With hybrid DFT (HSE06), we obtain for $\mathrm{Va_{In}}$ (q = 0) (next to 12 Rh) in Rh$_{7}$In$_{3}$ [P-1, triclinic] (simulation box of 30 atoms) a density of states within about 0.4 eV of the Fermi level of 0.699 states/eV per atom. Calculations on PtNiF2 [R-3m] with DFT (PBEsol) yield a net moment of 0.5 μB per atom. With hybrid DFT (HSE06), we obtain for Ga substituting for Si in SiO2 [R-3] (16.7% Ga) a mean distance from the doped site to its 4 nearest neighbours of 1.820 Å and a change in volume per atom of 3.004 %. Calculations on the (001) surface of KHgS [C2/m] (7.1 Å film) with optB88-vdW (remark: doubtful: it includes the strain energy of another functional's geometry) yield a surface energy of 0.3 J/m².